First-principles data

1. BiSbSeTe2 (R3m), sheet, 3 layers: PET-OMat-S+D3(BJ) (machine-learned potential) energy of cleavage 0.41 J/m^2
2. AlGaN2 (P3m1), (11-20) surface, 6.3 Å film: GGA-PBE surface energy per unit area 1.88 J/m^2
3. IrNi3GeSi3 (#6), silicon-site aluminum (next to 2 Ge, 1 Ir and 5 Ni), on 1 of 12 sublattice sites: GGA-PBEsol energy of substitution 0.06 eV
4. Cu2SeSO8 (#38): GGA-PBEsol (remark: doubtful: the cell and its end members may not have kept one structure) CuSeO4–CuSO4 mixing energy (Cmcm endmembers as reference) 6.162 meV atom⁻¹
5. MgZr (R-3m): PET-OMat-S (machine-learned potential) atomic volume 22.6 Å3/atom
6. ordered Ga0.75Al0.25As (#8), aluminum-site germanium (site 1 of 2), on 1 of 4 sublattice sites: GGA-PBE (remark: doubtful: it includes the strain energy of another functional's geometry) energy of substitution 1.45 eV
7. Mn3Sn, thin film exposing the (0001) face, with a thickness of about 8 Å: PBE+D2 work function 4.45 eV
8. ordered SrAl0.75Ga0.25Ge (#187): PBEsol+D3(BJ) computed E_g 0.00 eV
9. In2GaAlO6 (P-6m2), neutral Al-on-In antisite, 30-atom cell, from the pure elements: r²SCAN+rVV10 (remark: doubtful: it includes the strain energy of another functional's geometry) energy of formation -2.47 eV
10. tetragonal lanthanum carbide, lanthanum-site barium, on 1 of 8 sublattice sites: GGA-PBEsol a-axis lattice constant 3.932 Å, lattice constant c 6.596 Å, average of the 10 shortest interatomic distances from the doping site 2.905 Å, per-atom volume change ΔV/V_0 3.251 %
11. YSc5N6 (#10), neutral vacancy on the nitrogen sublattice (site 3 of 4), supercell size: 24 atoms: GGA-PBEsol computed largest eigenvalue gap in the neighborhood of the Fermi level 0.265 eV, computed HOMO-LUMO gap 0.000 eV
12. ordered LiTa0.5Nb0.5O3 (#38), neutral vacancy on the oxygen sublattice (next to 1 Li, 1 Nb and 1 Ta), supercell size: 30 atoms: r²SCAN computed largest eigenvalue gap in the neighborhood of the Fermi level 2.511 eV, computed HOMO-LUMO gap 1.305 eV
13. Al3Ga3As2P4 (Cm): PET-MAD-S 1.6 (machine-learned potential) atomic volume 21.2 Å3/atom
14. ordered Sn0.5Ge0.5Se (#26), 2D slab, layer count 2: HSE06@PBE computed E_g 1.25 eV
15. TaSiC2 (#156), neutral silicon antisite on the carbon site (site 5 of 6), supercell size: 36 atoms: GGA-PBE electronic density of states near the Fermi level (within about 0.4 eV) 0.301 states/eV per atom
16. zinc-blende boron nitride(110) slab, film thickness 6.4 Å: GGA-PBEsol ionization potential (IP) 6.57 eV
17. MgLu2S4 (#141), magnesium-site gold, on 1 of 4 sublattice sites: GGA-PBEsol (remark: doubtful) total spin moment per cell 0.318 Bohr magnetons, maximum atom-resolved spin moment 0.080 Bohr magnetons
18. ordered WTe0.75S0.25Se (#6): r²SCAN directionally averaged hole effective mass (harmonic mean) 1.028 mₑ
19. B1 barium monoselenide(001) slab, film thickness 16.7 Å: LDA (remark: doubtful: it includes the strain energy of another functional's geometry) surface energy per unit area 0.40 J/m^2
20. CoCuSi4(11-20) slab (#166), film thickness 7.7 Å: BLYP electronic density of states near the Fermi level (within about 0.2 eV) 0.317 states/eV per atom
21. CuSrH3 (Pm-3m), Cd substituting for Cu, 1 in 8: LDA electronic density of states near the Fermi level (within about 0.4 eV) 0.063 states/eV per atom
22. ordered In0.75Ga0.25Se0.75S0.25 (#156), neutral gallium antisite on the sulfur site, supercell size: 32 atoms: PBE+D3(BJ) average outward displacement of the defect's nearest neighbors -0.137 Å, maximum host-atom displacement 0.139 Å
23. RbInTe2(101) slab (#140), film thickness 11.3 Å: r²SCAN ionization potential (IP) 4.90 eV
24. palladium diarsenide(001) slab (#205), film thickness 6.0 Å: r²SCAN CBM depth below vacuum 4.89 eV
25. Au (Im-3m), (111) surface, 5.6 Å film: GGA-PBE work function 5.22 eV; vs experimental value: Au (fcc, Fm-3m): work function = 5.31 eV ((111) face)
26. Cd6S3Te2Se (#157): GGA-PBEsol (remark: doubtful: it includes the strain energy of another functional's geometry) E_form -0.49 eV per atom
27. Al4Hf2C5 (#12), hafnium-site tantalum, on 1 of 6 sublattice sites: LAK (remark: doubtful: it includes the strain energy of another functional's geometry) energy of substitution 0.75 eV
28. LaPd2Ge2 (I4/mmm), (100) surface, 4.3 Å film: r²SCAN work function 4.06 eV
29. ordered Zr0.5Ti0.5O2(100) slab (#119), film thickness 7.8 Å: GGA-PBEsol ionization potential (IP) 6.85 eV
30. NiPt, thin film exposing the (100) face, thickness ≈ 9 Å, indexed as {111} in the underlying cubic cell, Ru substituted for the outermost Pt: BLYP net magnetic moment μ 0.67 μB/atom
31. NaLi5S6 (#38): r²SCAN (remark: doubtful: it includes the strain energy of another functional's geometry) E_form -1.03 eV per atom
32. ordered Sc0.6In0.4N (#71): PET-OMat-S (machine-learned potential) atomic volume 12.1 Å3/atom